## Si-doped InAlP2 (P-4m2, 3.12% of In sites substituted, 3.4×10²⁰ cm⁻³), ordered alloy, neutral dopants in a periodic supercell, undoped r2SCAN lattice parameters, without SOC
TASK on r2SCAN geometries results
remark: not checked against measurements
no. of mobile electrons per dopant atom: 1

## germanium-doped cubic BN (space group F-43m), 6.25% B-site substitution, 5.3×10²¹ cm⁻³, non-SOC calculation, ordered array of neutral impurities, host at its undoped r2SCAN lattice constants
TASK on r2SCAN geometries results
remark: not checked against measurements
no. of mobile electrons per dopant atom: 1

## wurtzite CdSe (P63mc) with Al on 2.78% of the Cd sites (4.9×10²⁰ cm⁻³), periodic array of neutral dopants, at the undoped r2SCAN+rVV10 lattice, no spin-orbit coupling
LAK on r2SCAN geometries results
remark: not checked against measurements
no. of mobile electrons per dopant atom: 1

## α-Ga2O3 (R-3c) doped with Ta on 3.12% of the Ga sites (1.3×10²¹ cm⁻³), periodic array of neutral dopants, undoped r2SCAN lattice, site symmetry 1, no SOC
r2SCAN results
remark: not checked against measurements; another form is close in energy, and other methods may prefer it; one dopant per cell can't show mixed charge states
no. of mobile electrons per dopant atom: 1